First-principles data

GaY6Sb2(10-10) slab [P-62m], film thickness 7.1 Å by PET-OMat-S (machine-learned potential) => specific surface energy 0.81 J m⁻²
Zn3Mg2S2Te3(11-20) slab [R3m], film thickness 8.4 Å by HSE06 => specific surface energy 0.26 J m⁻²